DFT results

Task: estimate the DFT-r2SCAN result for an O atom (bonded to 2 In and 1 Zn at 1.91 to 2.10 Å) in a-InGaZnO4 cooled at a rate of 270 × 10¹² K/s (pristine, quenched model 3) (remark: such values missed their lab check; a learned potential made the glass).
Answer: NQCC C_Q for ¹⁷O 5.39 MHz and quadrupolar asymmetry parameter η_Q 0.60